mTASK run on Rb2SiH6 (space group Fm-3m, cubic), -3% biaxial strain parallel to (111), zero out-of-plane strain finished: conduction-band effective mass = 0.48 m_e
PBEsol run on Mg2HgZn2Te5 (space group I-4m2, tetragonal) finished: conduction-band effective mass = 0.09 m_e
r2SCAN run on K2PdSe2 (space group Cmc2_1, orthorhombic), using the K2PdS2 cell parameters finished: conduction-band effective mass = 0.67 m_e
LDA run on CsSrBi (space group P4/nmm, tetragonal), external pressure of 2 GPa finished: conduction-band effective mass = 0.17 m_e